DFT results

When ordered FrZn0.5Cd0.5Sb0.75As0.25 (#44) is calculated with LC-ωPBE, the mean atomic volume is 37.0 Å³/atom. When SrZnGa (#194) is calculated with PET-OMat-S (machine-learned potential) (remark: doubtful: it relaxed to a cell whose proportions differ from the given one's by over 8%), the mean atomic volume is 25.1 Å³/atom. When La2Y6Ag3Au (#107) is calculated with SOGGA, the mean atomic volume is 25.9 Å³/atom. When ordered Mg0.6Hg0.4S0.2Te0.8 (#8) is calculated with PET-OMAD-S (machine-learned potential), the mean atomic volume is 31.6 Å³/atom. We ran DFT-HSE06 on In2AlAs2Sb (#119) and found that its mean atomic volume is 28.4 Å³/atom. We ran OFR2 on Sc6Zn6Sn2Si (C2/m) and found that its mean atomic volume is 18.1 Å³/atom. We ran DFT-PBEsol on ordered W1.5Mo1.5Al (#155) and found that its mean atomic volume is 15.0 Å³/atom. We ran DFT-r2SCAN on V4AgS8 (#119) and found that its mean atomic volume is 17.7 Å³/atom. When Pd2AuZn (#123) is calculated with DFT-HSE06, the mean atomic volume is 15.4 Å³/atom. We ran MS0 on Y4Hf3 (#139) and found that its mean atomic volume is 27.4 Å³/atom. We ran MEAM (force field) on Co8Al (#139) and found that its mean atomic volume is 11.4 Å³/atom. When ordered Cd0.5Zn0.5SnAs2 (#82) is calculated with DFT-r2SCAN, the mean atomic volume is 26.8 Å³/atom. We ran PET-MAD-S 1.6 (machine-learned potential) on ZnCd5Se3Te3 (Pm) and found that its mean atomic volume is 30.8 Å³/atom. When Cs2LiCrBr6 (#164) is calculated with DFT-r2SCAN, the mean atomic volume is 31.9 Å³/atom. We ran WC on LaCdIn2Al4 (#123) and found that its mean atomic volume is 23.1 Å³/atom. When LaFeSi (P4/nmm) is calculated with MACE-MPA-0 (machine-learned potential), the mean atomic volume is 19.5 Å³/atom. When BaSr2Mg3O6 (#5) is calculated with DFT-r2SCAN, the mean atomic volume is 15.8 Å³/atom. We ran MACE-MPA-0 (machine-learned potential) on Co7Pt6 (#166) and found that its mean atomic volume is 13.2 Å³/atom. We ran DFT-r2SCAN on MnFe7Pd6Ni2 (#5) and found that its mean atomic volume is 13.3 Å³/atom. When alpha″-Fe8N is calculated with SevenNet-0 (machine-learned potential) (remark: doubtful: it relaxed to a cell whose proportions differ from the given one's by over 8%), the mean atomic volume is 11.1 Å³/atom. When ordered PbS0.2Se0.6Te0.2 (#107) is calculated with PET-OMat-S (machine-learned potential), the mean atomic volume is 30.9 Å³/atom. We ran BEEF-vdW on Mg4Zr4Pd3Pt5 (#8) and found that its mean atomic volume is 18.4 Å³/atom. We ran DFT-r2SCAN on ordered Ba0.5Ca0.5 (#129) and found that its mean atomic volume is 53.6 Å³/atom. When ordered Ga0.2Al0.8N (#82) is calculated with DFT-r2SCAN, the mean atomic volume is 10.6 Å³/atom.